DFT results

When Al substituting for Sn (site 6 of 7) in Sn7Ge2Si5 (Imm2) (1 in 14) is calculated with WC, the average DOS within approximately ±0.4 eV of the Fermi level is 0.145 states/eV per atom.
When IrCoGe₄ (P4/mmm, tetragonal) is calculated with DFT-LDA (remark: doubtful: it includes the strain energy of another functional's geometry), the enthalpy of formation is -0.2 eV atom⁻¹.